crystal, symmetry, case, functional, remark, result
Ge-doped GaAs (1.8×10¹⁴ cm⁻³) under +0.3% strain, -, -, VASP (r2SCAN), the next with an even envelope, level spacing ΔE (ground to next level) 12.3 meV
Rb2RaH4, I-42d, -, PBEsol, -, formation energy -0.27 eV per atom
BaZnGeO4, P63, -, r2SCAN+rVV10, -, total magnetic moment per atom 0.00 μB/atom
TlZrTe2, R3m, -, r2SCAN+rVV10, -, average volume per atom 30.2 Å3/atom
ThPO, C2/m, -, r2SCAN+rVV10, -, average volume per atom 19.5 Å3/atom
Ba2AuAl, Amm2, -, r2SCAN, -, average volume per atom 35.5 Å3/atom
TlNbO4, P2/c, (010) surface, "HSE06, with the vacuum from r2SCAN", -, electron affinity (EA) from the HSE06 hybrid functional 4.14 eV; HSE06 depth of the valence band maximum below the vacuum level 7.70 eV
LiCuIn2Se4, I-4, -, r2SCAN+rVV10, -, total magnetic moment per atom 0.00 μB/atom
Sr2AlAsO6, Fm-3m, -, evGW0, -, calculated band-gap energy 4.58 eV
BAs doped to 10^19 cm⁻³ with beryllium and grown at 900 °C with the anion chemical potential a fraction 0.5 of the way from the anion-poor to the anion-rich limit, -, -, VASP (PBEsol with hybrid band edges), "in holes, at the solubility limit", log10 of the doping limit in cm⁻³ 19.22
TlLuS2, R3m, -, r2SCAN+rVV10, -, average volume per atom 24.7 Å3/atom
YOs2, Fd-3m, -, PBE, -, average volume per atom 18.1 Å3/atom